First-principles data

Calculations on F2 adsorbed on the hydroxylated (10-10) surface of wurtzite ZnO carrying 3.0 terminal OH, 3.0 bridging OH and 3.0 H2O per nm² (molecular adsorbate, areal density 0.75 nm⁻²) with HSE06-D3//r²SCAN+rVV10 (remark: not checked against measurements; at best metastable, as a reacted form is lower in r2SCAN+rVV10) yield a ΔE_ads (negative means binding) of 0.07 eV.
Calculations on adsorbed COOH on Ru(10-15) bearing 1.2 preadsorbed 2,3-dimethylbutadiene (dmbd) molecules per nm² (1.69 nm² cell, dmbd: 2,3-dimethylbutadiene) with optB88-vdW//rev-vdW-DF2 (remark: the same calculation in rev-vdW-DF2 missed its lab check on clean surfaces; the clean surface's cell may differ in width) yield an adsorption energy penalty vs. the clean surface (positive = weaker binding) of -0.08 eV.
With ωB97M-V/SMD//B3LYP-D4, we obtain for the second transition state in the aqueous oxidation of the Ge-Si bond of GeH2(SiH3)-SiH3 (a cluster model of SiGe) by H2O2 (2 further explicit waters, etchant at 1 mol/L, multistep oxidation; at this point: Ge-O forms, Ge-Si breaks, O-O breaks and H transfer) a Wiberg bond index (WBI) for the Ge-Si bond to the departing group of 0.73, an IAO partial charge of the central Ge of 0.00 e, an IAO-derived partial atomic charge on the Si being displaced of 0.66 e and a WBI of the forming Ge–O bond of 0.15.
Calculations on the third transition state in the aqueous cleavage of the Ga-O bond of Ga(OH)2(H2O)-OSi(OH)3 (a cluster model of a silicate of Ga) by HF with H3O⁺ (3 further explicit waters, etchant at 1 mol/L, its parts already together, a path on which the metal first binds the new group; at this point: Ga-O breaks) with ωB97M-V/SMD//B3LYP-D4 yield a Wiberg bond index (WBI) for the Ga-O bond to the departing group of 0.10.
With r²SCAN+rVV10, we obtain for an F atom (in a molecule with no bond to the surface; bonded to Cl) of intact adsorbed ClF3 on hydroxylated α-Al2O3(0001) termination with 15.3 μ-OH/nm² (adsorbate coverage of 0.73 per nm²) a fluorine–chlorine bond length of 1.69 Å and a height h above the top non-H atom of the adsorbate-free slab of 3.9 Å.
Calculations on interstitial O next to interstitial O in InGaZnO4 (P2/m) (with its cations ordered, net spin 1 μB at charge -1 and 0 μB at charge -2) with HSE (remark: one charge is never the lowest (negative U); the pair isn't bound at some charges; such barriers missed their lab check, and real ones can be far lower) yield an electron capture barrier E_b (classical, CCD, initial charge state q = -1) of 0.02 eV, a Marcus electron-capture barrier, q = -1 of 0.01 eV and an activation barrier for capture of a hole at charge -2, Marcus model of 0.15 eV.
Calculations on the gas-phase conversion of SiCl3NH2 to SiCl2(NH2)2 via protonolysis by NH3 with release of HCl with transition-state theory with Eckart tunneling on r²SCAN-D4//ωB97X-D3(BJ) (remark: the same calculation in ωB97M-V missed its lab check on rates) yield a common logarithm of the high-pressure limiting rate coefficient in cm³ molecule⁻¹ s⁻¹ at 100 °C of -18.4, a common logarithm of the high-pressure limiting rate coefficient in cm³ molecule⁻¹ s⁻¹ at 200 °C of -17.5, a common logarithm of the high-pressure limiting rate coefficient in cm³ molecule⁻¹ s⁻¹ at 300 °C of -16.9 and a common logarithm of the high-pressure limiting rate coefficient in cm³ molecule⁻¹ s⁻¹ at 400 °C of -16.4.
Calculations on a B interstitial in trigonal Ni2Al3 (P-3m1) (alternative low-energy site, B coordinated by 3 Ni and 4 Al, host Al displaced off lattice sites, 1.22 Å from the nearest ideal Al site) with r²SCAN+rVV10 on rescaled r²SCAN geometries (remark: not checked against measurements; the lowest interstitial has a host atom off its site, which may take a high barrier to reach) yield a relative energy E_rel with respect to the site most favoured by r2SCAN (B with 8 Al and 3 Ni neighbours, host Ni pushed off its lattice site, no zero-point correction) of 0.16 eV.
Calculations on Mg on Si's site in Ni2Si (Pnma) (rich limits set by the pure elements or spontaneous vacancies, ignoring other compounds) with RPBE on r²SCAN geometries (remark: not checked against measurements) yield a solution energy of Mg under Ni-rich conditions, relative to bulk Mg of -0.54 eV and a solution energy of Mg under Si-rich conditions, relative to bulk Mg of 1.00 eV.
With LDA, we obtain for polar orthorhombic (Pca21) ZrO2 with La on 3.12% of the cation sites, Sc on 3.12% of the cation sites and compensating vacancies on 1.56% of the O sites (stress-free, one quasi-random Zr30LaScO63 cell, uniform polarization reversal with the polar and spacer layers swapping roles) (remark: not checked against measurements) a ΔE_sw (switching barrier) of 35.6 meV per formula unit, a ΔE(reversed − initial), same dopant site occupancy of 18.7 meV per formula unit and a half the switched polarization along c of 50.6 μC/cm2.
Calculations on a bilayer of MoSSe (S-Mo-Se from the bottom) on MoSSe (Se-Mo-S from the bottom) sliding from AbA BcB to AbA CaC stacking (under a vertical pressure of 4 GPa, sites lettered from the bottom, anions in capitals) with optB86b-vdW (remark: not checked against measurements) yield a lattice constant (fixed at the monolayer value) of 3.225 Å, a change in the electrostatic potential rise from the vacuum below to the vacuum above of 248.5 mV, a magnitude of ΔP_2D/2 on switching (out-of-plane dipole per unit area) of 1.100 pC/m, a 2D elastic tensor component C11 of one layer of 127.1 N/m and a 2D elastic tensor component C12 of one layer of 28.4 N/m.
With r²SCAN on r²SCAN+rVV10 geometries, we obtain for an O atom (in C2H3O2; bonded to C, and to Al of the surface) of reacted acetic acid (split into C2H3O2 (on Al) and H (on O)) on AlN(0001) with H2O adsorbed on a quarter of the first-layer Al atoms and OH on all the others (adsorbate coverage of 1.00 per nm²) (remark: the slab has an unscreened polarization field; the surface is metastable, as it has a lower form; other products may be lower) a ground-state Bader charge of O of -1.40 e, a Bader charge on O in the core-hole state, including the charge of the hole of -0.80 e and a change in adsorbate Bader electron population from the ground state to the core-hole state (overestimates electron transfer) of 0.15.
With r²SCAN+rVV10//rev-vdW-DF2, we obtain for the reaction Ru(chd)(CO)3* → Ru(CO)3* + chd* on Al/Ru-terminated RuAl(110) (chd: 1,3-cyclohexadiene) (remark: this method puts whole depositions too far uphill; the slab's lower magnetic state isn't used) a reaction energy for separately adsorbed reactants and products of -0.51 eV.
With RPBE at r²SCAN's lattice, we obtain for B on C's site next to S on C's site in 4H-SiC (P63mc) (4H polytype, charge +1, Cs symmetry, atom: the defect's B, with 4 Si as neighbours) an Einstein wavenumber ν̃_E in the stiffest direction with the remaining atoms held fixed of 854 cm^-1.
With r²SCAN+rVV10, we obtain for SiH(NMe2)3 adsorbed on fluorinated rutile TiO2(110), with 5.2 terminal F and 5.2 bridging F per nm² (molecular adsorbate, areal density 0.87 nm⁻²) (remark: the gap nearly closes, so it's sensitive to the cell and method; the surface is metastable, as it has a lower form; at best metastable, as a reacted form is lower in r2SCAN+rVV10) a q_ads (Bader, net) of 0.67 e, a vacuum level shift upon adsorption of -2.23 eV and an adsorbate spin magnetic moment from Hirshfeld partitioning (absolute value) of 0.63 μB.
With r²SCAN, we obtain for the (01-12) surface plane of hexagonal TiSi2 (titanium disilicide) (P6222) (C40 structure, 15.3 Å slab, relaxed in the 1×1 cell, cut between atomic planes 0.44 Å apart, with 1 Si per cell outermost on one side and 2 Si per cell on the other, on the side cut with 2 Si per cell outermost, for the Si atom 0.55 Å below the outermost atom) (remark: r2SCAN probably overstates the clean faces' magnetism) an outward relaxation relative to the bulk-terminated position of 0.21 Å, an in-plane displacement from the bulk position of 1.31 Å, a q_Bader of -0.48 e and a minimum Si-Si distance of 2.326 Å.